Simulation summary

Compound  Symmetry  System  experiment  Functional  Remark  Result
orthorhombic TiNiSi  Pnma  -  -  DFT-PBE  -  average DOS within approximately ±0.4 eV of the Fermi level 0.561 states/eV per atom
Ta2NbP3  C2  W substituting for Ta (site 1 of 2), 1 in 10  -  DFT (r2SCAN)  -  cell length a 3.317 angstrom; lattice parameter b 17.23 angstrom; lattice parameter c 3.308 angstrom; avg. dopant–NN distance (6 neighbors) 2.502 angstrom; atomic volume change ΔΩ/Ω_0 -0.687 %
CuPt-ordered InGaP2  R3m  (11-20) surface, 4.1 Å film  bulk InGaP2 (CuPt-ordered, R3m): band gap 1.8 eV (298 K, approximate, spontaneously ordered sample)  PW91  -  calculated smallest valence-to-conduction band gap at the same k-point 2.089 eV
AlInGa2P4  I-42m  neutral Li interstitial, 32-atom cell, from the pure elements  -  DFT-PBEsol  -  formation energy E_f 0.33 eV
Fe2P-type Pt2Ge (10-10)  P-62m  5.9 Å thick  -  PW91  doubtful: it includes the strain energy of another functional's geometry  E_surf 1.27 J m-2
CrSBr  Pmmn  sheet, N = 2 layers  -  rev-vdW-DF2  -  conduction band minimum below the vacuum level 5.54 eV
Ta3SbO10  Pm  -  -  DFT-PBEsol  -  cell length a 5.291 angstrom; lattice parameter b 3.535 angstrom; lattice parameter c 12.41 angstrom
fcc Ti (001)  -  10.1 Å thick  -  DFT-PBEsol  -  average nearest-neighbour interatomic distance 2.767 angstrom; slab thickness between the outermost nuclei 7.877 angstrom; smallest interatomic separation 2.743 angstrom